Computed values

Calculations on rhombohedral Mn3O8Pd [R-3m, No. 166] with r2SCAN+U+rVV10 yield a shear modulus of 51 GPa and a Young's modulus of 126 GPa.

With r2SCAN+rVV10, we obtain for Sc2Ni2Sn [P4/mbm] a shear modulus of 46 GPa and a Young's modulus of 121 GPa.

Calculations on Ga3SiCN3 [P3m1] with r2SCAN meta-GGA yield a shear modulus of 132 GPa and a Young's modulus of 325 GPa.

With r2SCAN+rVV10, we obtain for CuZn2AlSe4 [I-42m] a shear modulus of 30 GPa and a Young's modulus of 80 GPa.

Calculations on Sc5SbTe4 [R-3m] with r2SCAN+rVV10 yield a shear modulus of 40 GPa and a Young's modulus of 101 GPa.

Calculations on monoclinic V2O5 (vanadia) [C2/m, No. 12] with r2SCAN+rVV10 yield a shear modulus of 40 GPa and a Young's modulus of 102 GPa.

Calculations on tetragonal Fe4Ni5 [P4/mmm, No. 123] with r2SCAN meta-GGA yield a shear modulus of 90 GPa and a Young's modulus of 234 GPa.

Calculations on tetradymite (Bi14S8Te13) with r2SCAN+rVV10 yield a shear modulus of 18 GPa and a Young's modulus of 44 GPa.